Calculations on Cd₃CuSc₃Si₂ in #189 with MS2 yield a computed Eg of 0.00 eV. Calculations on the (110) surface of MgTi2Nb in P4/mmm (4.7 Å film) with optB88-vdW yield a computed Eg of 0.00 eV.